Calculated properties

Task: estimate the MS-B86bl result for Y$_{2}$Co$_{3}$Ru$_{3}$Ni$_{4}$ (P6/mmm) ((1,1) superlattice).
Answer: density of states within about 0.4 eV of the Fermi level 0.966 states/eV per atom, spin polarisation near the Fermi level -39.60 % and largest spin moment on one atom 1.737 μB

Q: What does r2SCAN meta-GGA give for Hf$_{2}$Zr$_{2}$CuZnGa$_{2}$ (R3m) ((4,4) superlattice)?
A: The density of states within about 0.4 eV of the Fermi level is 0.596 states/eV per atom.